First-principles data

[LDA on r2SCAN+rVV10 geometries] substrate-free HfO2 film 6 cation layers thick, cut parallel to the (100) plane of the monoclinic P21/c crystal, 1 × (2 N replacing 3 O) per surface in a 27 Å² cell (remark: not checked against measurements): unsigned vacuum potential jump ΔV_vac between opposite faces = 0.00 eV
[r2SCAN] wurtzite AlN [P63mc], B on Al's site next to Li on Al's site, charge -2, C1 symmetry: length of the shortest B–N bond at the defect center = 1.542 Å, net spin magnetic moment = 0 Bohr magnetons
[HSE06//r2SCAN+rVV10] originally bare rutile-type SnO2(110) slab with 4.7 O nm⁻² removed and 2 F added in place of each, 1.29 nm^2 surface supercell (remark: sensitive to the slab's thickness): highest occupied energy level in the top half of the slab with respect to vacuum = -10.82 eV, local LUMO energy in the slab's upper half (vacuum level as zero) = -7.07 eV
[B3LYP-D4/C-PCM] the intermediate in the aqueous cleavage of the Si-Br bond of Si(SiH3)3-Br (a cluster model of silicon after a halogen's etch) by HF2⁻, 2 further explicit waters, etchant at 1 mol/L, associative path; at this point: adduct: silicon–bromine separation along the bond to the leaving group = 2.920 Å, Si-F bond length (entering group) = 1.728 Å, bond angle between the newly attached and departing groups = 180 °
[HSE06] interstitial O near the Al2O3/GaN(0001) interface, depth 2.9 Å in a-Al2O3 from interface 2 (N-face GaN (000-1) against Al2O3), coordinated by 2 Al and 1 O at q = 0, by 4 Al at q = -2 (remark: one site in one model; a metastable level; its depth differs with its charge; this method missed its lab check; includes rebonding): defect transition level above the valence band of GaN for charge -1 → -2, without lattice relaxation after the transition = 3.12 eV, E(q = -2, geometry of q = -1) − E(q = -2, relaxed geometry) = 2.36 eV, mass-weighted structural difference between the equilibrium geometries in charge states -1 and -2 = 7.0 amu^½ Å
[HSE06] interstitial oxygen near the interface between amorphous HfO2 and the underlying amorphous In2O3, layer: amorphous In2O3, distance from interface 1: 6.8 Å, bonded atoms: 1 In + 2 O (charge +2), 4 In (charge -2) (remark: one site in one model; its depth differs with its charge): total spin moment in charge state +2 = 0.00 Bohr magnetons, length of the shortest bond formed by the O atom, with O, in the +2 charge state = 1.394 Å, intrinsic atomic orbital (IAO) partial charge of O in charge state +2 = 0.01 e
[r2SCAN + one-dimensional multiphonon theory with HSE06 coupling] indium gallium zinc oxide (InGaZnO4) [P2/m, no. 10], gallium-site tin adjacent to indium-site tungsten, ordered cation arrangement, at the In site with 6 O nearest neighbours, mean distance 2.19 Å, net magnetization 1 μB in charge state +3 and 2 μB in charge state +2 (remark: the same atoms are lower as another defect; the pair isn't bound at some charges; the repulsion is overstated; such values missed their lab check badly, and real capture can be far faster): direct MPE hole capture cross section at 300 K (initial charge +2) = 6.7e-24 cm²
[PBEsol ΔSCF on r2SCAN+rVV10 geometries] hydroxylated α-quartz SiO2(10-10) with 7.6 vicinal silanol groups per nm², Si atom (in SiH3; bonded to 3 H, and to O of the surface) of the adsorbed product of the step O-H* + SiH3(NiPr2) → O-SiH3* + HNiPr2, coverage = 0.76/nm2 (remark: not checked against measurements; the product may have lower forms): ΔBE(Si 2p3/2) vs. Si bonded to 3 H and N in SiH3(NiPr2)(g) = 0.91 eV